Relaxed structures from a DFT study of a Si vacancy near the interface of HfO2/SiO2 on Si0.75Ge0.25(001) strained to Si

They can include metastable forms and reference structures, such as a clean host or a free molecule. Learned potentials proposed many of the starting structures, and made any amorphous part.

A periodic cell (Ge22H4Hf33O130Si99, charge -3, net moment 1 μB), relaxed in r2SCAN:
288
Lattice="10.8885 0 0 0 10.8885 0 1.0626 -0.3853 38.1647" pbc="T T T"
O 2.825 2.796 0.045
O 8.359 8.1 0.106
Si 4.055 3.861 0.245
Si 9.453 9.302 0.236
Si 1.606 1.752 0.343
Si 1.954 7.026 0.322
Si 4.035 9.326 0.254
Si 7.197 7.017 0.447
Si 7.557 1.86 0.475
Si 9.198 3.627 0.501
Ge 2.873 0.047 1.53
Si 0.241 8.17 1.54
Si 5.702 2.75 1.615
Si 8.443 0.075 1.674
Si 3.078 5.505 1.674
Ge 5.593 8.259 1.679
Ge 0.08 2.742 1.806
Ge 8.29 5.4 1.769
Si 4.556 1.114 2.907
Ge 1.625 4.147 3.032
Si 9.755 6.857 2.98
Si 1.569 9.521 2.999
Si 4.34 6.834 3.135
Ge 6.672 10.005 3.07
Si 9.735 1.299 3.205
Si 6.939 4.054 3.169
Ge 3.106 2.567 4.36
Si 2.984 8.255 4.449
Ge 8.249 8.322 4.359
Si 8.285 2.636 4.518
Si 0.196 5.501 4.458
Si 5.658 5.46 4.514
Si 0.261 10.837 4.466
Ge 6.726 1.069 5.555
Si 1.599 6.848 5.725
Si 4.471 9.694 5.663
Si 1.633 1.318 5.808
Si 4.327 4.035 5.807
Si 9.717 4.06 5.755
Si 7.019 6.849 5.834
Si 9.728 9.533 5.789
Si 3.027 -0.035 7.136
Ge 8.329 0.035 7.128
Si 5.676 2.628 7.095
Si 0.228 2.711 7.136
Ge 2.927 5.444 7.139
Si 5.607 8.217 7.148
Si 8.405 5.453 7.152
Ge 11.079 8.121 7.152
Si 9.751 1.343 8.514
Si 4.322 1.369 8.536
Si 1.557 4.079 8.534
Ge 6.973 4.056 8.486
Si 4.337 6.793 8.532
Si 7.024 9.506 8.543
Ge 1.582 9.557 8.525
Si 9.726 6.774 8.584
Si 5.7 0.009 9.906
Si 11.043 -0.027 9.906
Ge 8.366 2.682 9.924
Si 2.966 2.759 9.883
Si 5.638 5.421 9.925
Si 11.104 5.422 9.937
Ge 2.964 8.142 9.937
Si 8.362 8.156 9.937
Si 1.569 1.361 11.122
Si 9.707 4.084 11.273
Si 1.571 6.78 11.321
Si 6.989 6.787 11.274
Si 4.379 9.538 11.265
Si 9.701 9.516 11.348
Si 7.012 1.316 11.381
Si 4.319 4.08 11.351
Ge 2.968 0.072 12.51
Ge 11.068 2.627 12.533
Ge 8.338 5.441 12.689
Si 2.985 5.502 12.698
Ge 5.686 8.161 12.733
Si 11.103 8.152 12.679
Si 8.342 -0.051 12.794
Si 5.671 2.696 12.758
Ge 1.574 4.037 13.884
Si 1.652 9.562 13.887
Si 4.302 1.295 14.079
Si 9.78 1.286 14.064
Si 9.752 6.812 14.074
Si 6.99 4.067 14.165
Si 4.243 6.883 14.185
Ge 7.041 9.491 14.345
Si 2.654 2.467 15.232
Si 10.926 5.174 15.23
Si 0.555 0.146 15.312
Si 8.722 2.934 15.32
Si 5.847 5.729 15.449
Si 3.266 8.741 15.368
Si 5.064 10.382 15.409
Si 8.262 7.797 15.619
O 1.58 1.345 15.757
O 9.826 4.066 15.816
O 7.071 6.717 15.906
H 0.804 5.781 16.34
O 3.081 3.258 16.591
O 8.195 2.155 16.667
O 11.205 10.232 16.738
H 5.298 -0.082 16.822
O 5.121 5.388 16.88
O 2.491 8.636 16.855
O 8.919 8.029 17.121
Si 1.289 9.345 17.709
O 6.499 3.534 18.039
Si 2.614 3.327 18.134
Si 7.871 2.68 18.159
O 10.06 5.862 18.169
O 1.088 3.922 18.257
Si 5.328 4.623 18.277
Si 9.804 7.454 18.358
O 11.231 8.217 18.392
O 9.241 3.42 18.669
O 2.712 1.854 18.768
O 3.846 4.177 18.801
Si 10.52 4.442 18.822
O 1.964 10.232 18.888
O 7.427 1.471 19.117
O 5.959 5.537 19.462
Si 2.103 0.725 19.74
O 9.007 7.676 19.785
O 0.608 1.265 20.104
O 6.693 10.009 20.108
Si 7.566 0.48 20.375
O 10.738 4.696 20.394
O 9.173 0.214 20.488
Si 6.398 5.151 20.977
O 2.957 0.553 21.088
Si 10.378 0.996 21.21
O 7.842 4.5 21.255
Si 9.219 7.943 21.374
Hf 6.016 8.759 21.462
O 5.293 4.126 21.611
O 6.394 6.627 21.674
O 10.409 8.893 21.693
O 7.172 1.112 21.795
O 3.273 5.715 21.863
O 10 2.378 22.045
Hf 9.741 4.423 22.013
O 4.152 8.194 22.033
O 9.34 6.545 22.249
O 7.884 8.536 22.199
O 2.852 3.117 22.331
O 1.555 7.647 22.318
Si 3.904 4.32 22.388
O 10.933 0.216 22.517
Si 3.022 7.15 22.54
O 5.447 10.211 22.722
Hf 3.167 1.069 23.032
O 11.297 4.755 23.331
Hf 0.693 9.202 23.273
O 2.568 9.919 23.44
Hf 7.594 6.612 23.496
O 5.037 1.942 23.622
Hf 6.634 0.796 23.683
O 1.496 1.776 23.862
O 6.465 4.999 23.996
Hf 10.397 1.501 24.134
O 3.877 4.536 24.053
O 8.852 4.848 24.124
O 8.394 1.984 24.162
O 3.352 7.179 24.212
O 5.882 7.599 24.186
Hf 4.428 9.177 24.258
Hf 1.867 3.728 24.391
O 11.455 7.802 24.81
Hf 10.445 5.994 24.899
O 8.723 7.447 24.947
O 10.606 10.566 24.916
O 3.695 0.351 25.135
O 6.171 10.127 25.065
Hf 7.473 3.583 25.176
Hf 5.037 5.928 25.156
O 10.962 3.042 25.452
O 1.38 5.47 25.646
O 6.554 1.663 25.687
Hf 4.467 2.26 25.696
O 5.578 4.033 26.13
O 2.644 3.01 26.184
Hf 2.141 7.318 26.175
O 3.686 8.792 26.167
O 6.674 6.304 26.491
O 3.756 6.042 26.685
O 8.538 9.791 26.686
O 9.782 6.005 26.775
Hf 6.728 -0.209 26.918
Hf 8.271 7.614 26.932
O 1.404 0.761 27.012
O 1.252 9.114 27.024
Hf 10.472 10.392 26.961
Hf 3.007 10.515 27.023
O 7.974 3.771 27.063
O 9.876 1.43 27.222
Hf 0.899 2.707 27.353
O 4.66 0.89 27.465
O 6.448 8.834 27.726
Hf 6.476 4.933 28.046
O 1.924 6.915 28.237
O 9.953 7.987 28.153
O 7.214 1.152 28.362
O 10.338 3.919 28.378
Hf 8.829 2.501 28.531
O 2.157 3.846 28.533
O 4.847 3.731 28.657
Hf 3.362 5.479 28.668
O 8.003 6.193 28.699
Hf 9.93 5.87 28.894
O 5.205 6.416 29.017
O 2.753 9.738 28.996
Hf 0.825 8.525 29.128
O 10.596 10.338 29.054
Hf 5.529 1.905 29.323
O 0.901 1.876 29.515
Hf 5.726 8.352 29.549
O 7.257 3.494 29.553
O 5.36 10.506 29.821
O 3.677 1.522 30.041
O 11.029 6.965 30.264
O 9.249 1.899 30.429
Hf 2.325 2.996 30.375
O 7.345 8.222 30.525
O 2.9 5.147 30.566
Hf 10.872 0.506 30.742
Hf 3.553 10.371 30.67
O 9.497 4.687 30.901
O 0.935 9.377 31.045
O 4.359 8.489 31.056
O 5.808 2.523 31.38
Hf 7.886 3.263 31.539
O 1.917 0.874 31.766
O 1.017 3.716 31.813
Si 10.535 4.53 32.12
Si 7.678 8.421 32.093
O 3.466 3.393 32.243
O 7.038 4.945 32.234
O 9.145 7.871 32.348
Hf 11.139 7.899 32.307
O 9.846 0.096 32.425
O 2.358 7.233 32.434
O 7.424 9.969 32.464
Hf 2.478 5.203 32.627
Si 4.805 2.614 32.67
O 7.776 1.72 32.764
O 11.197 5.843 32.775
O 6.475 7.606 32.916
O 3.176 9.852 32.876
O 4.237 1.126 33.03
Si 8.374 0.262 33.072
O 4.695 5.962 33.109
Hf 4.015 7.968 33.14
Si 2.721 0.494 33.153
O 9.725 3.617 33.223
Si 6.345 5.953 33.258
O 5.423 3.324 34.001
O 11.152 8.745 34.096
O 1.894 0.809 34.464
O 2.395 5.201 34.582
O 8.237 0.082 34.69
O 7.154 5.854 34.668
Si 9.949 3.461 34.889
O 3.379 7.597 34.987
O 11.477 2.905 35.209
O 8.748 2.528 35.389
O 9.6 4.936 35.436
O 9.218 7.49 35.388
O 3.464 2.561 35.46
Si 5.094 2.805 35.539
Si 10.714 8.164 35.538
Si 1.931 1.984 35.598
Si 8.449 6.085 35.646
Si 2.392 6.44 35.624
Si 7.785 1.252 35.716
O 6.169 1.563 35.654
O 11.777 6.992 35.867
O 5.442 3.792 36.783
O 10.779 9.233 36.782
O 1.846 1.288 37.047
O 2.762 5.83 37.082
O 7.832 6.025 37.138
O 8.146 0.796 37.202
H 5.739 9.487 37.187
H 10.783 3.704 37.362
O 3.978 7.846 37.939

A periodic cell (Ge22H4Hf33O130Si99, charge +2), relaxed in HSE06:
288
Lattice="10.8885 0 0 0 10.8885 0 1.0626 -0.3853 38.1647" pbc="T T T"
O 2.816 2.842 0.126
Si 4.048 3.898 0.203
O 8.386 8.138 0.24
Si 9.496 9.311 0.224
Si 1.592 1.802 0.311
Si 2.056 7.103 0.272
Si 4.142 9.445 0.334
Si 7.521 1.824 0.468
Si 9.144 3.604 0.477
Si 7.203 7.077 0.481
Si 0.297 8.179 1.494
Ge 2.848 0.093 1.566
Si 5.707 2.808 1.61
Si 3.114 5.554 1.642
Si 8.51 0.099 1.687
Ge 8.295 5.405 1.745
Ge 0.066 2.793 1.772
Ge 5.651 8.376 1.835
Si 4.289 1.453 2.875
Ge 1.601 4.231 2.946
Si 9.833 6.811 2.908
Si 1.545 9.542 2.982
Si 6.941 4.084 3.148
Si 4.393 6.822 3.133
Si 9.816 1.306 3.174
Ge 7.006 9.925 3.275
Si 2.901 8.158 4.348
Si 8.33 2.64 4.4
Ge 2.961 2.722 4.389
Si 0.177 5.469 4.431
Ge 8.426 8.18 4.375
Si 5.672 5.451 4.526
Si 0.271 10.822 4.475
Si 6.95 1.059 5.466
Si 1.589 1.345 5.792
Si 9.716 4.034 5.766
Si 4.305 4.061 5.786
Si 1.579 6.773 5.756
Si 7.073 6.796 5.815
Si 9.81 9.461 5.795
Si 4.079 9.299 6.021
Ge 5.644 2.504 6.981
Si 0.21 2.696 7.145
Ge 8.348 10.807 7.075
Si 2.962 0.064 7.192
Ge 2.928 5.408 7.166
Si 8.419 5.414 7.159
Ge 0.212 8.064 7.183
Si 5.705 8.115 7.213
Ge 7.019 3.97 8.443
Si 9.729 1.315 8.474
Si 1.549 4.044 8.544
Ge 1.604 9.465 8.547
Si 4.34 1.325 8.59
Si 4.318 6.728 8.569
Si 9.732 6.725 8.6
Si 7.037 9.492 8.572
Si 11.04 -0.054 9.868
Si 5.713 -0.03 9.938
Ge 8.378 2.626 9.928
Si 2.969 2.744 9.886
Si 5.662 5.341 9.891
Si 11.112 5.386 9.947
Si 8.378 8.115 9.936
Ge 3.003 8.112 9.978
Si 1.563 1.332 11.093
Si 6.996 6.737 11.246
Si 4.323 4.051 11.347
Si 9.711 4.053 11.268
Si 1.573 6.744 11.324
Si 4.401 9.508 11.295
Si 9.717 9.481 11.329
Si 7.019 1.287 11.391
Ge 2.965 0.053 12.493
Ge 11.064 2.588 12.522
Ge 8.342 5.412 12.681
Si 3.001 5.481 12.689
Ge 5.702 8.105 12.726
Si 11.11 8.123 12.666
Si 8.355 -0.088 12.776
Si 5.674 2.675 12.751
Ge 1.574 4.014 13.847
Si 1.655 9.539 13.855
Si 9.773 1.255 14.049
Si 4.294 1.281 14.059
Si 9.752 6.795 14.056
Si 6.986 4.048 14.151
Si 4.247 6.858 14.179
Ge 7.053 9.448 14.316
Si 2.647 2.458 15.219
Si 10.927 5.152 15.203
Si 0.553 0.118 15.28
Si 8.71 2.906 15.308
Si 3.266 8.724 15.339
Si 5.847 5.707 15.448
Si 5.074 10.359 15.359
Si 8.273 7.776 15.621
O 1.575 1.322 15.678
O 9.821 4.042 15.728
O 7.083 6.693 15.84
H 0.809 5.753 16.307
O 8.18 2.144 16.639
O 3.039 3.271 16.552
O 11.205 10.195 16.675
H 5.343 -0.097 16.757
O 2.493 8.627 16.8
O 5.117 5.381 16.854
O 8.918 8.033 17.096
Si 1.292 9.331 17.673
O 6.485 3.528 17.979
Si 7.861 2.689 18.141
Si 2.583 3.349 18.111
O 10.048 5.882 18.126
O 1.07 3.961 18.215
Si 5.322 4.614 18.264
O 11.238 8.209 18.342
Si 9.803 7.465 18.356
O 9.228 3.45 18.597
O 2.657 1.867 18.709
O 3.834 4.173 18.755
Si 10.502 4.466 18.8
O 1.965 10.243 18.814
O 7.44 1.492 19.105
O 5.954 5.529 19.43
Si 2.051 0.734 19.676
O 9.029 7.725 19.771
O 11.434 1.236 20.028
O 6.645 10.071 20.12
Si 7.512 0.539 20.402
O 10.702 4.707 20.364
O 9.107 0.256 20.584
O 2.914 0.571 21.016
Si 6.37 5.178 20.962
Si 10.371 1.022 21.204
O 7.81 4.524 21.238
Si 9.192 7.981 21.373
Hf 5.979 8.799 21.457
O 5.259 4.162 21.59
O 6.36 6.657 21.642
O 10.353 8.945 21.747
O 7.054 1.209 21.785
O 3.234 5.765 21.828
O 10.019 2.41 22.037
Hf 9.696 4.459 21.989
O 4.135 8.234 22.029
O 9.305 6.571 22.218
O 7.843 8.554 22.177
O 2.836 3.153 22.323
O 1.542 7.709 22.307
Si 3.87 4.374 22.354
O 11.022 0.278 22.487
Si 3.003 7.195 22.528
O 5.402 10.263 22.733
Hf 3.117 1.046 22.933
O 11.259 4.811 23.303
Hf 0.684 9.24 23.279
O 2.578 9.967 23.437
Hf 7.56 6.642 23.475
Hf 6.561 0.858 23.68
O 4.873 1.945 23.724
O 1.565 1.832 23.874
O 3.824 4.604 24.009
O 6.452 5.022 23.985
Hf 10.418 1.553 24.1
O 8.837 4.873 24.095
O 8.387 1.998 24.153
O 3.335 7.219 24.201
O 5.863 7.62 24.188
Hf 1.823 3.841 24.333
Hf 4.426 9.203 24.282
O 11.442 7.84 24.815
Hf 10.406 6.044 24.882
O 8.707 7.449 24.931
O 10.624 10.628 24.891
Hf 5.02 5.933 25.145
O 6.193 10.17 25.055
O 3.684 0.352 25.22
Hf 7.481 3.62 25.172
O 10.983 3.075 25.414
O 1.354 5.496 25.611
O 6.554 1.694 25.681
Hf 4.515 2.21 25.854
O 2.69 3.023 26.053
O 5.565 4.026 26.094
Hf 2.133 7.331 26.166
O 3.685 8.79 26.179
O 6.671 6.295 26.488
O 3.733 6.043 26.67
O 8.59 9.785 26.671
O 9.766 6.015 26.76
Hf 6.811 -0.225 26.91
Hf 8.281 7.6 26.93
Hf 10.508 10.448 26.941
O 1.435 0.794 27.026
O 1.26 9.14 27.028
O 7.962 3.773 27.071
Hf 2.999 10.491 27.057
O 9.908 1.476 27.209
Hf 0.913 2.732 27.313
O 4.663 0.929 27.505
O 6.493 8.845 27.727
Hf 6.487 4.944 28.05
O 1.905 6.909 28.224
O 9.959 7.952 28.172
O 7.233 1.163 28.34
O 10.362 3.936 28.37
Hf 8.847 2.52 28.536
O 2.218 3.8 28.488
O 4.884 3.71 28.635
Hf 3.356 5.486 28.647
O 8.008 6.192 28.703
Hf 9.94 5.886 28.891
O 5.191 6.424 29.01
O 2.755 9.726 29.023
O 10.599 10.344 29.029
Hf 0.814 8.533 29.128
Hf 5.566 1.904 29.348
O 0.893 1.892 29.531
Hf 5.751 8.356 29.548
O 7.272 3.491 29.572
O 5.371 10.502 29.802
O 3.708 1.534 30.072
O 11.029 6.973 30.284
O 9.232 1.887 30.434
Hf 2.326 2.992 30.368
O 2.86 5.134 30.541
O 7.355 8.234 30.549
Hf 10.864 0.508 30.73
Hf 3.576 10.386 30.669
O 9.517 4.655 30.955
O 0.902 9.386 31.041
O 4.401 8.511 31.072
O 5.842 2.508 31.41
Hf 7.901 3.269 31.549
O 1.926 0.879 31.765
O 1.046 3.713 31.852
Si 7.694 8.446 32.108
O 3.499 3.424 32.231
Si 10.567 4.524 32.159
O 7.068 4.944 32.299
Hf 11.14 7.896 32.285
O 9.871 0.112 32.443
O 2.384 7.247 32.429
O 9.155 7.897 32.386
O 7.442 9.994 32.481
Hf 2.498 5.222 32.605
Si 4.813 2.624 32.665
O 7.825 1.754 32.827
O 11.228 5.85 32.786
O 6.501 7.625 32.942
O 3.196 9.875 32.874
Si 8.403 0.279 33.078
Si 2.724 0.509 33.145
O 4.229 1.161 33.077
O 4.721 5.989 33.134
Hf 4.046 7.991 33.108
O 9.778 3.649 33.311
Si 6.367 5.979 33.28
O 5.424 3.33 34.012
O 11.183 8.716 34.118
O 1.896 0.84 34.462
O 2.411 5.24 34.587
O 8.262 0.08 34.71
O 7.154 5.893 34.722
Si 9.966 3.481 34.945
O 3.406 7.664 34.995
O 11.499 2.94 35.307
O 8.81 2.507 35.492
O 3.486 2.56 35.536
Si 5.111 2.8 35.518
O 9.256 7.487 35.482
Si 10.756 8.153 35.544
Si 1.946 1.999 35.586
O 9.56 4.922 35.565
Si 2.439 6.495 35.586
Si 7.808 1.248 35.71
O 6.198 1.583 35.694
Si 8.44 6.107 35.686
O 11.834 7.024 35.965
O 5.456 3.791 36.79
O 10.794 9.243 36.81
O 1.866 1.276 37.053
O 2.89 5.917 37.062
O 8.11 0.761 37.231
O 7.794 6.123 37.203
H 5.891 9.62 37.312
H 10.766 3.677 37.365
O 4.148 7.914 38.043

A periodic cell (Ge22H4Hf33O130Si99, charge +1, net moment 1 μB), relaxed in HSE06:
288
Lattice="10.8885 0 0 0 10.8885 0 1.0626 -0.3853 38.1647" pbc="T T T"
O 2.837 2.823 0.109
Si 4.059 3.891 0.22
O 8.382 8.141 0.204
Si 9.5 9.309 0.23
Si 1.614 1.786 0.332
Si 2.047 7.096 0.294
Si 4.133 9.427 0.349
Si 7.529 1.824 0.486
Si 9.156 3.598 0.494
Si 7.21 7.072 0.478
Si 0.294 8.181 1.511
Ge 2.868 0.085 1.6
Si 5.714 2.805 1.621
Si 8.512 0.089 1.69
Ge 8.305 5.411 1.744
Si 3.113 5.543 1.653
Ge 0.083 2.782 1.781
Ge 5.644 8.339 1.826
Si 4.338 1.431 2.921
Si 9.829 6.815 2.924
Ge 1.607 4.221 2.972
Si 1.557 9.528 3.005
Si 6.945 4.1 3.147
Si 9.816 1.302 3.178
Si 4.375 6.818 3.151
Ge 6.99 9.897 3.237
Ge 2.97 2.705 4.411
Si 8.352 2.674 4.39
Si 0.181 5.479 4.448
Si 2.921 8.173 4.393
Ge 8.407 8.18 4.387
Si 5.669 5.448 4.538
Si 0.272 10.824 4.484
Ge 6.895 1.12 5.496
Si 1.58 6.796 5.749
Si 1.599 1.327 5.817
Si 9.722 4.042 5.774
Si 4.301 4.061 5.814
Si 7.058 6.803 5.835
Si 4.256 9.458 5.841
Si 9.797 9.467 5.796
Si 5.588 2.549 7.027
Si 0.206 2.688 7.149
Ge 8.337 10.791 7.103
Si 2.966 -0.007 7.176
Ge 2.911 5.422 7.169
Si 8.401 5.408 7.163
Ge 0.202 8.07 7.188
Si 5.658 8.131 7.185
Ge 6.973 3.964 8.43
Si 9.712 1.32 8.486
Si 1.536 4.05 8.545
Si 4.312 1.325 8.554
Si 9.715 6.728 8.598
Si 4.315 6.75 8.552
Ge 1.573 9.501 8.551
Si 7.005 9.469 8.566
Si 11.007 -0.063 9.88
Si 5.692 -0.023 9.918
Ge 8.344 2.634 9.92
Si 2.95 2.734 9.877
Si 5.628 5.346 9.886
Si 11.093 5.389 9.946
Si 8.355 8.113 9.938
Ge 2.971 8.117 9.96
Si 1.539 1.332 11.092
Si 6.972 6.731 11.241
Si 4.303 4.045 11.34
Si 9.687 4.054 11.261
Si 1.558 6.75 11.318
Si 4.377 9.512 11.276
Si 9.684 9.482 11.337
Si 6.996 1.283 11.384
Ge 2.945 0.052 12.485
Ge 11.044 2.592 12.514
Si 5.652 2.671 12.746
Ge 8.321 5.412 12.676
Si 2.98 5.478 12.682
Ge 5.68 8.111 12.713
Si 11.089 8.124 12.663
Si 8.329 -0.087 12.779
Ge 1.553 4.015 13.846
Si 1.635 9.539 13.853
Si 9.755 1.258 14.045
Si 4.274 1.277 14.056
Si 6.968 4.045 14.144
Si 9.731 6.795 14.052
Si 4.23 6.857 14.17
Ge 7.028 9.448 14.315
Si 2.628 2.455 15.212
Si 10.906 5.153 15.197
Si 0.537 0.122 15.275
Si 8.694 2.909 15.301
Si 3.248 8.72 15.331
Si 5.834 5.707 15.438
Si 5.049 10.354 15.358
Si 8.252 7.777 15.615
O 1.557 1.324 15.691
O 9.801 4.045 15.741
O 7.066 6.691 15.852
H 0.782 5.755 16.306
O 8.166 2.15 16.642
O 3.031 3.264 16.553
O 11.189 10.201 16.68
H 5.308 -0.107 16.762
O 2.477 8.623 16.802
O 5.111 5.371 16.854
O 8.898 8.03 17.1
Si 1.277 9.332 17.665
O 6.473 3.52 18.012
Si 7.855 2.687 18.141
Si 2.576 3.347 18.105
O 10.037 5.884 18.143
O 1.062 3.958 18.222
Si 5.311 4.613 18.262
O 11.221 8.216 18.349
Si 9.789 7.469 18.351
O 9.219 3.449 18.61
O 2.65 1.87 18.72
O 3.822 4.174 18.759
Si 10.495 4.464 18.799
O 1.952 10.239 18.817
O 7.449 1.483 19.109
O 5.938 5.531 19.436
Si 2.043 0.73 19.672
O 9.02 7.727 19.777
O 11.427 1.234 20.036
O 6.642 10.068 20.129
Si 7.51 0.537 20.406
O 10.698 4.699 20.368
O 9.102 0.246 20.605
O 2.904 0.567 21.019
Si 6.364 5.175 20.961
Si 10.369 1.016 21.212
O 7.804 4.523 21.245
Si 9.188 7.976 21.377
Hf 5.978 8.791 21.458
O 5.256 4.157 21.597
O 6.354 6.651 21.65
O 7.046 1.208 21.789
O 3.231 5.761 21.835
O 10.346 8.938 21.765
O 10.016 2.404 22.049
Hf 9.694 4.454 21.987
O 4.133 8.23 22.039
O 9.302 6.565 22.223
O 7.838 8.546 22.185
O 2.832 3.149 22.329
O 1.54 7.704 22.316
Si 3.867 4.37 22.359
O 11.024 0.273 22.495
Si 3 7.19 22.535
O 5.402 10.255 22.738
Hf 3.113 1.039 22.931
O 11.256 4.804 23.309
Hf 0.682 9.236 23.288
O 2.577 9.962 23.444
Hf 7.558 6.633 23.479
Hf 6.559 0.852 23.682
O 4.869 1.936 23.729
O 1.565 1.825 23.88
O 3.822 4.599 24.014
O 6.45 5.013 23.991
Hf 10.418 1.548 24.108
O 8.835 4.867 24.104
O 8.387 1.989 24.16
O 3.333 7.214 24.208
O 5.862 7.611 24.197
Hf 1.822 3.834 24.339
Hf 4.426 9.197 24.287
O 11.441 7.835 24.823
Hf 10.405 6.038 24.887
O 8.705 7.442 24.937
O 10.624 10.621 24.899
O 6.196 10.163 25.059
O 3.688 0.341 25.23
Hf 7.479 3.612 25.178
Hf 5.021 5.924 25.153
O 10.984 3.067 25.421
O 1.354 5.49 25.615
O 6.553 1.686 25.684
Hf 4.514 2.199 25.86
O 2.691 3.015 26.058
O 5.564 4.017 26.1
Hf 2.134 7.323 26.173
O 3.686 8.781 26.186
O 6.673 6.286 26.494
O 3.733 6.034 26.675
O 8.591 9.777 26.679
O 9.768 6.009 26.766
Hf 6.811 -0.231 26.915
Hf 8.283 7.592 26.937
O 1.438 0.784 27.031
O 1.263 9.132 27.036
Hf 10.51 10.44 26.951
O 7.964 3.766 27.075
Hf 3.002 10.481 27.067
O 9.912 1.467 27.215
Hf 0.918 2.723 27.323
O 4.668 0.919 27.51
O 6.491 8.84 27.731
Hf 6.491 4.935 28.059
O 1.911 6.904 28.23
O 9.96 7.945 28.178
O 7.237 1.157 28.344
O 10.366 3.929 28.372
Hf 8.852 2.513 28.543
O 2.222 3.794 28.491
O 4.889 3.703 28.643
Hf 3.36 5.479 28.657
O 8.011 6.186 28.709
Hf 9.943 5.878 28.902
O 5.196 6.417 29.015
O 2.759 9.72 29.033
O 10.604 10.337 29.035
Hf 0.817 8.525 29.137
Hf 5.572 1.896 29.36
O 0.899 1.885 29.532
O 7.279 3.485 29.577
Hf 5.753 8.351 29.556
O 5.379 10.501 29.812
O 3.711 1.527 30.072
O 11.037 6.962 30.285
O 9.242 1.881 30.436
Hf 2.333 2.987 30.375
O 2.866 5.125 30.546
O 7.36 8.23 30.55
Hf 10.871 0.501 30.74
Hf 3.583 10.381 30.681
O 9.526 4.651 30.952
O 0.902 9.378 31.048
O 4.404 8.505 31.074
O 5.845 2.505 31.413
Hf 7.908 3.263 31.559
O 1.93 0.871 31.769
O 1.051 3.705 31.853
Si 7.701 8.437 32.111
O 3.504 3.415 32.233
Si 10.572 4.516 32.161
O 7.07 4.94 32.291
Hf 11.148 7.889 32.301
O 9.874 0.108 32.446
O 2.391 7.237 32.431
O 9.161 7.884 32.38
O 7.451 9.983 32.486
Hf 2.505 5.212 32.619
Si 4.819 2.617 32.675
O 7.825 1.741 32.819
O 11.234 5.841 32.788
O 6.505 7.616 32.941
O 3.198 9.866 32.874
Si 8.407 0.271 33.088
O 4.235 1.148 33.065
O 4.727 5.98 33.132
Hf 4.05 7.981 33.122
Si 2.728 0.5 33.153
O 9.779 3.637 33.304
Si 6.374 5.97 33.282
O 5.43 3.321 34.017
O 11.184 8.718 34.117
O 1.904 0.827 34.469
O 2.424 5.234 34.592
O 8.264 0.077 34.715
O 7.166 5.882 34.714
Si 9.974 3.47 34.947
O 3.411 7.652 34.994
O 11.506 2.924 35.297
O 8.808 2.503 35.475
O 3.49 2.554 35.523
Si 5.116 2.796 35.532
O 9.575 4.919 35.547
O 9.261 7.482 35.462
Si 10.758 8.153 35.55
Si 1.954 1.985 35.603
Si 2.443 6.486 35.602
Si 7.812 1.244 35.724
O 6.201 1.575 35.689
Si 8.452 6.1 35.686
O 11.833 7.012 35.942
O 5.463 3.787 36.794
O 10.807 9.237 36.806
O 1.884 1.264 37.062
O 2.882 5.913 37.072
O 8.121 0.768 37.236
O 7.805 6.111 37.192
H 5.873 9.606 37.32
H 10.758 3.66 37.367
O 4.12 7.916 38.036
